Calculations on orthorhombic Al2GaP3 in #36 with GGA-PBE yield an energy of mixing from GaP and AlP in the P63mc structure of 2.527 meV/atom.